First-principles data

According to r2SCAN meta-GGA, trigonal TiTaNb [P3m1, #156] has a states at Fermi level with spin-orbit coupling of 1.24 per eV per atom and a cohesive energy with spin-orbit coupling of 6.14 eV/atom. According to r²SCAN shifted to the HSE06 gap, tetragonal NaGdCr2O8 [I-4m2, #119] has a refractive index at 589 nm (across c) of 2.15 and a refractive index at 589 nm (along c) of 2.28. According to r2SCAN meta-GGA, monoclinic Sc2Rh3Ir3B4 [P2/m, #10] has a resistivity times mean free path along worst axis of 26.8 ×10⁻¹⁶ Ω m². According to r2SCAN meta-GGA, hexagonal AgBiCdF6 [P-6, #174] has an electron mass (in the ab plane) of 1.5 m_e and an electron mass (along c) of 0.75 m_e.